DFT results

r2SCAN run on N dangling bond (backed by two Si) with S in place of the N near the interface of nitrided SiO2 on Si(001), 2.0 Å into the a-SiO2 from interface 2 (remark: one site in one model; shallow levels aren't counted) finished: stable charge across the gap of Si = 0.00 e